First-principles data

Ru₆Ti₇W (space group R3̄), (32̄1̄2) surface plane; DFT-r2SCAN; surface energy σ 2.82 J/m^2
Na₂₆Nb₇O₃₂Y (space group P1); DFT-r2SCAN; mean atomic volume 12.3 Å^3/atom
As₄Be₃Ga₄Te₄Zn (space group P222₁), (201) surface plane; DFT-r2SCAN; surface energy σ 0.56 J/m^2
Tl4PbTe3 (space group I4/mcm); r²SCAN+rVV10; heat of formation -0.39 eV/atom